Formula  Case  Functional  Remark  Result
monoclinic ZrO$_{2}$, space group P21/c, doped with erbium (6.25% of cation sites) and containing 1.56% compensating oxygen vacancies  epitaxially strained to the (111) plane of the polar phase at +2% biaxial strain, in its own lowest-energy orientation, single Zr$_{30}$Er$_{2}$O$_{63}$ SQS  r2SCAN+rVV10  -  effective number of nearest neighbors of Er 6.8; mean bond length at Er sites 2.260 angstrom; effective number of nearest neighbors of Zr 6.6; mean bond length at Zr sites 2.136 angstrom; effective number of nearest neighbors of O 3.4; mean bond length at O sites 2.138 angstrom
monoclinic (P21/c) Hf0.5Zr0.5O2 with Er on 6.25% of the cation sites and compensating vacancies on 1.56% of the O sites  clamped to the polar phase's (111) plane at 0% biaxial strain, in its own lowest orientation, one quasi-random Hf15Zr15Er2O63 cell  r2SCAN+rVV10  the monoclinic phase is strongly distorted  effective number of nearest neighbors of Er 6.5; mean bond length at Er sites 2.278 angstrom; effective number of nearest neighbors of Hf 6.2; mean bond length at Hf sites 2.117 angstrom; effective number of nearest neighbors of Zr 6.2; mean bond length at Zr sites 2.131 angstrom